Calculated properties

Q: What does optB88-vdW//rev-vdW-DF2 give for SiH₃CH₃_ad → SiH₂CH₃_ad + H_ad on PtSi (011) (Si-terminated, axes b < a < c) (remark: the same calculation in rev-vdW-DF2 missed its lab check)?
A: The activation barrier from the adsorbed reactant is 0.45 eV and the energy of the transition state relative to the gas-phase reactant is 0.06 eV.